Simulation summary

clean β-Ga2O3(010) surface, surface Ga atom (bonded to 5 O; 1.7 Å below the adsorbate-free surface's top heavy atom) beside intact adsorbed HfCl4, coverage 0.73 per nm²; r2SCAN on r2SCAN+rVV10 geometries (remark: the surface is metastable, as it has a lower form; at best metastable, as a reacted form is lower; a bond of the surface opens); Bader atomic charge q(Ga) in the electronic ground state 1.95 e; final-state Bader charge of Ga, including the core-hole charge 2.33 e
amorphous In-Ga-Zn oxide (In:Ga:Zn = 1:4:1), Ga atom (bonded to 5 O; 3.03 Å from the defect) at an O vacancy holding two H (charge +2; as one H on metal and a hydroxyl; the missing O was bonded to 2 Ga and 1 Zn; nearest metals Ga at 1.8 Å, Ga at 1.9 Å, Zn at 2.6 Å, Ga at 2.9 Å and Ga at 3.7 Å); LAK on r2SCAN geometries (remark: such values missed their lab check; a learned potential made the glass); gallium-71 quadrupolar coupling C_Q -7.7 MHz
the gas-phase insertion NbH3Cp2 + SiCl2 → NbH2(SiHCl2)Cp2; ωB97X-D3(BJ); d(Nb–H) of the broken bond in the product 3.43 Å; Nb–H Mayer bond order in the product (broken bond) 0.00; product Nb-Si bond length (bond formed by the reaction) 2.50 Å; Nb-Si Mayer BO (bond formed, product) 0.91; product Si-H bond length (bond formed by the reaction) 1.48 Å; Si-H Mayer BO (bond formed, product) 0.94
amorphous In-Ga-Zn oxide (In:Ga:Zn = 5:1:3), O atom (bonded to 2 In and 2 Zn; 3.28 Å from the defect) at an O vacancy (charge 0; the missing O was bonded to 1 In, 1 Ga and 1 Zn; nearest metals Ga at 1.4 Å, Zn at 1.6 Å, In at 2.1 Å, Zn at 3.3 Å and Zn at 3.4 Å); HSE06 on r2SCAN geometries (remark: such values missed their lab check; a learned potential made the glass); C_Q (e²qQ/h) of ¹⁷O -1.28 MHz
hydroxylated α-Al2O3(0001) (15.3 bridging OH/nm²), surface O atom (bonded to 2 Al; accepting an H bond from F, accepting an H bond from O; level with the adsorbate-free surface's top heavy atom) beside reacted atomic F (turned into HF (with H from the slab, with no bond to the surface)), coverage 0.73 per nm²; r2SCAN+rVV10 (remark: other products may be lower); shortest O-Al bond distance 1.84 Å; distance from O to its farthest bonded Al neighbor 1.95 Å; length of the hydrogen bond accepted from oxygen, measured between H and the acceptor 2.25 Å; length of the hydrogen bond accepted from fluorine, measured between H and the acceptor 1.54 Å
aqueous-phase oxidative attack of H2SO5 on the Ge–Ge bond of a Ge(GeH3)(OH)2-GeH3 cluster representing germanium, 3 further explicit waters, etchant at 1 mol/L, its parts already together, multistep oxidation; r2SCAN-D4/SMD//B3LYP-D4 (remark: this method missed its lab check; ωB97M-V's barriers for Ge and SiGe are far above those from measured etch rates); Gibbs free energy barrier at 25 °C (largest rise from the reactants or any preceding minimum) 59.5 kJ mol⁻¹; base-10 logarithm of the per-bond Eyring rate in s⁻¹ at 25 °C and a pre-associated etchant concentration of 1 mol L⁻¹ 2.4
HfZrO4 [Pc], Al on Hf's site next to Ga on Hf's site, polar orthorhombic phase, Hf and Zr in alternate (001) planes, charge -2, atom: O with 1 Al at 1.86 Å and 2 Zr at 2.01 to 2.16 Å, 1.9 Å from the defect; PBEsol ΔSCF on r2SCAN geometries (remark: such values missed their lab check); oxygen 1s core-electron binding energy minus its value at the same site in the defect-free lattice -1.01 eV; ΔE_B(O 1s) relative to the perfect-crystal O site average -0.78 eV
amorphous In-Ga-Zn oxide (In:Ga:Zn = 10:1:1), O atom (bonded to 4 In at 2.09 to 2.53 Å), defect-free, quenched sample 5; r2SCAN (remark: such values missed their lab check; a learned potential made the glass); C_Q (e²qQ/h) of ¹⁷O 2.82 MHz; η (EFG) 0.78